DFT results

HfZrTi₆O₁₆ in P1, triclinic by PBE → ΔH_mix relative to HfTi₃O₈ (Cm) and ZrTi₃O₈ (Cm) 0.215 meV atom⁻¹